First-principles data

Within transition-state theory on optB88-vdW//r2SCAN+rVV10 (no better than guessing on published processes), the initial uptake of HfCl4 after the inhibitor (dimethylamino)trimethylsilane (100 Pa; a layer with a one-molecule gap in each cell wherever it stays) on adsorbate-free C54-TiSi2(001) with respect to amorphous SiO2 with 4.1 surface OH groups/nm² (precursor at 10 Pa) (remark: r2SCAN+rVV10 missed its lab check on sticking probabilities; first steps on ideal surfaces, not a film's selectivity; one patch of a glass that a learned potential made; the slab has a lower form; this approach missed its lab check on selectivity; uptake on SiO2 may be too high; uptake on TiSi2(001) is rough) is found to have a decimal log of the ratio of uptake rates on TiSi2(001) and on SiO2 at 150 °C of 0.4 and a decimal log of the ratio of uptake rates on TiSi2(001) and on SiO2 at 250 °C of 1.0.